Computed values

[r²SCAN] BaPd5Sb3 [Cmcm]: formation energy = -0.7 eV per atom
[r2SCAN+rVV10] Rb₅ClF₄ [C2/m]: formation energy = -2.8 eV per atom
[r2SCAN+rVV10] RbAuScTe₃ [P2₁/m]: formation energy = -1.0 eV per atom
[r²SCAN] BaMgPt₂Si₂ [P-3m1]: formation energy = -0.9 eV per atom
[r²SCAN] Sc₃Ni₂Ir [P-3m1]: formation energy = -0.7 eV per atom
[r2SCAN+U] Ba2SnVO6 [I4/mmm]: formation energy = -2.7 eV per atom
[r2SCAN+rVV10] Cs₃Rb₄NaCl₈ [R-3m]: formation energy = -2.2 eV per atom
[r²SCAN] BaIn2Sn6 [Immm]: formation energy = -0.1 eV per atom
[r²SCAN] LaTiIr₂Zn [I-4m2]: formation energy = -0.7 eV per atom
[r2SCAN+rVV10] AmO₂F₂ [R-3m]: formation energy = -2.7 eV per atom
[r²SCAN] La5Ag2Si2 [Cmce]: formation energy = -0.5 eV per atom
[r²SCAN] SrCaPb [Pnma]: formation energy = -0.8 eV per atom